Computed values

Ru2Cu3PtAl6 (space group P4/mmm) was studied in PET-OMat-S (machine-learned potential), where its VRH shear modulus G equals 68.63 GPa, its VRH Young's modulus equals 178.6 GPa, its elastic modulus C11 equals 210.4 GPa, its elastic modulus C12 equals 119.7 GPa, its elastic modulus C13 equals 119.5 GPa and its elastic modulus C33 equals 207.4 GPa.

Within SevenNet-0 (machine-learned potential), CrPtF6 (space group P-1) (remark: doubtful) is found to have a VRH shear modulus G of 21.24 GPa, a VRH Young's modulus of 53.53 GPa, a max. Γ phonon freq. (computed cell) of 568.5 1/cm, a ν_VRH of 0.260, a longitudinal sound velocity vl (polycrystalline) of 3.381 km/s and an isotropic aggregate VS of 1.926 km/s.

Within GGA-PBEsol, Ba5As2OSe (space group P4/mmm) (on the lattice of Ba5Sb2OSe) is found to have a VRH shear modulus G of 19.70 GPa, a VRH Young's modulus of 48.30 GPa, an elastic modulus C11 of 65.88 GPa, an elastic modulus C12 of 10.44 GPa and an elastic modulus C13 of 14.99 GPa.

Hg3STe2 (space group P1) was studied in MACE-MPA-0 (machine-learned potential), where its VRH shear modulus G equals 8.40 GPa, its VRH Young's modulus equals 21.10 GPa, its max. Γ phonon freq. (computed cell) equals 303.0 1/cm, its ν_VRH equals 0.255, its longitudinal sound velocity vl (polycrystalline) equals 1.815 km/s and its isotropic aggregate VS equals 1.041 km/s.